Computed values

K2OsRuF12 in C2
functional: PBEsol
⟨d_NN⟩ (K site, 6-fold coordination): 2.637 angstrom